DFT results

crystal  space group  system  theory  remark  result
Rh$_4$Pt  I4/m, #87  neutral rhodium vacancy, cell size N$_{atoms}$ = 30  PBEsol+DMFT  -  largest lasting moment of a d shell in the paramagnet 0.157 μB; largest instantaneous moment of a d shell 1.326 μB
TiPdTe$_4$  P-3m1, #164  -  PBEsol+DMFT  -  largest lasting moment of a d shell in the paramagnet 0.237 μB; largest instantaneous moment of a d shell 1.567 μB
V2W  C2/m  -  PBEsol+DMFT  -  largest lasting moment of a d shell in the paramagnet 0.216 μB; largest instantaneous moment of a d shell 1.870 μB; mass enhancement of the quasiparticles 1.233
LaCo$_4$B  P6/mmm, #191  barium substitutional on lanthanum (20-fold site), sublattice concentration 1/6  PBEsol+DMFT  -  largest lasting moment of a d shell in the paramagnet 1.320 μB; largest instantaneous moment of a d shell 1.754 μB
CaNi$_4$O$_8$  R-3m, #166  -  PBEsol+DMFT  -  largest lasting moment of a d shell in the paramagnet 1.771 μB; largest instantaneous moment of a d shell 1.838 μB
Co3Ni  I4/mmm  (100) surface, 3.5 Å film  PBEsol+DMFT  -  largest lasting moment of a d shell in the paramagnet 1.346 μB; largest instantaneous moment of a d shell 1.776 μB; mass enhancement of the quasiparticles 4.128
WMo$_2$O$_6$  P4$_2$/mnm, #136  (100) facet, 7.4 Å thick film  PBEsol+DMFT  -  largest lasting moment of a d shell in the paramagnet 0.835 μB; largest instantaneous moment of a d shell 1.797 μB; mass enhancement of the quasiparticles 1.734
Fe$_2$Co$_3$Pt$_5$  P4/mmm, #123  -  PBEsol+DMFT  -  largest lasting moment of a d shell in the paramagnet 2.570 μB; largest instantaneous moment of a d shell 2.816 μB
VNiP  P-62m, #189  -  PBEsol+DMFT  -  largest lasting moment of a d shell in the paramagnet 0.534 μB; largest instantaneous moment of a d shell 1.971 μB
rock-salt MgSe  Fm-3m  Cr substituting for Mg, 1 in 16  PBEsol+DMFT  -  largest lasting moment of a d shell in the paramagnet 3.965 μB; largest instantaneous moment of a d shell 4.032 μB
Ru2CuO6  P42/mnm  -  PBEsol+DMFT  -  largest lasting moment of a d shell in the paramagnet 0.469 μB; largest instantaneous moment of a d shell 1.744 μB; mass enhancement of the quasiparticles 1.528
TiCu2  P63/mmc  Zn substituting for Cu (site 1 of 2), 1 in 24  PBEsol+DMFT  -  largest lasting moment of a d shell in the paramagnet 0.759 μB; largest instantaneous moment of a d shell 1.797 μB
Nb$_2$IrRh  P4/mmm, #123  -  PBEsol+DMFT  -  largest lasting moment of a d shell in the paramagnet 0.143 μB; largest instantaneous moment of a d shell 1.723 μB
D03 Fe$_3$Ge  -  -  PBEsol+DMFT  -  largest lasting moment of a d shell in the paramagnet 2.408 μB; largest instantaneous moment of a d shell 2.648 μB
FeCo$_4$  P-3m1, #164  (0001) facet, 20.2 Å thick film  PBEsol+DMFT  -  largest lasting moment of a d shell in the paramagnet 1.170 μB; largest instantaneous moment of a d shell 2.142 μB; mass enhancement of the quasiparticles 2.200
Cs$_2$KMoF$_6$  Fm-3m, #225  -  PBEsol+DMFT  -  largest lasting moment of a d shell in the paramagnet 2.860 μB; largest instantaneous moment of a d shell 2.953 μB
D019 Co3Pt  P63/mmc  (0001) surface, 6.1 Å film  PBEsol+DMFT  -  largest lasting moment of a d shell in the paramagnet 1.428 μB; largest instantaneous moment of a d shell 1.845 μB; mass enhancement of the quasiparticles 3.826
Ba$_2$VPO$_7$  Cm, #8  neutral oxygen vacancy (site 2 of 5), cell size N$_{atoms}$ = 33  PBEsol+DMFT  -  largest lasting moment of a d shell in the paramagnet 0.025 μB; largest instantaneous moment of a d shell 1.509 μB
L12-ordered CoPt$_3$  -  vanadium substitutional on cobalt, sublattice concentration 1/8  PBEsol+DMFT  -  largest lasting moment of a d shell in the paramagnet 1.709 μB; largest instantaneous moment of a d shell 1.954 μB
TaCoAl$_2$  P4/mmm, #123  (110) facet, 8.0 Å thick film  PBEsol+DMFT  -  largest lasting moment of a d shell in the paramagnet 0.521 μB; largest instantaneous moment of a d shell 1.423 μB; mass enhancement of the quasiparticles 1.521
BeCu$_3$S$_4$  P-43m, #215  -  PBEsol+DMFT  -  largest lasting moment of a d shell in the paramagnet 0.027 μB; largest instantaneous moment of a d shell 0.530 μB; mass enhancement of the quasiparticles 1.033
VMoO5  P4/n  In substituting for V, 1 in 4  PBEsol+DMFT  -  largest lasting moment of a d shell in the paramagnet 0.966 μB; largest instantaneous moment of a d shell 1.631 μB
Co$_3$Al$_3$Si  R-3m, #166  gallium substitutional on silicon, sublattice concentration 1/4  PBEsol+DMFT  -  largest lasting moment of a d shell in the paramagnet 0.235 μB; largest instantaneous moment of a d shell 1.312 μB
Bi$_2$MnNiO$_6$  P2$_1$/c, #14  neutral nickel vacancy, cell size N$_{atoms}$ = 40  PBEsol+DMFT  -  largest lasting moment of a d shell in the paramagnet 2.776 μB; largest instantaneous moment of a d shell 3.028 μB
HfZrTi$_2$N$_4$  R-3m, #166  (11-20) facet, 4.7 Å thick film  PBEsol+DMFT  -  largest lasting moment of a d shell in the paramagnet 0.167 μB; largest instantaneous moment of a d shell 1.459 μB; mass enhancement of the quasiparticles 1.129
MgZrCo$_4$  F-43m, #216  -  PBEsol+DMFT  -  largest lasting moment of a d shell in the paramagnet 0.401 μB; largest instantaneous moment of a d shell 1.486 μB
hexagonal cadmium selenide  -  titanium substitutional on cadmium, 25% Ti doping  PBEsol+DMFT  -  largest lasting moment of a d shell in the paramagnet 1.944 μB; largest instantaneous moment of a d shell 2.115 μB
copper(II) molybdate-III  -  ruthenium substitutional on molybdenum, sublattice concentration 1/4  PBEsol+DMFT  not the ground state  largest lasting moment of a d shell in the paramagnet 1.313 μB; largest instantaneous moment of a d shell 2.022 μB
Heusler MnCo$_2$Si  -  rhenium substitutional on cobalt, sublattice concentration 1/16  PBEsol+DMFT  -  largest lasting moment of a d shell in the paramagnet 3.311 μB; largest instantaneous moment of a d shell 3.508 μB
KCuFCl$_2$  I4/mcm, #140  (100) facet, 7.0 Å thick film  PBEsol+DMFT  -  largest lasting moment of a d shell in the paramagnet 0.885 μB; largest instantaneous moment of a d shell 0.949 μB
Ru$_2$IrCo  P-6m2, #187  nickel substitutional on iridium, 25% Ni doping  PBEsol+DMFT  -  largest lasting moment of a d shell in the paramagnet 0.488 μB; largest instantaneous moment of a d shell 1.582 μB
Ti$_2$Co$_3$Cu$_3$  Fmmm, #69  -  PBEsol+DMFT  -  largest lasting moment of a d shell in the paramagnet 0.089 μB; largest instantaneous moment of a d shell 1.625 μB; mass enhancement of the quasiparticles 1.203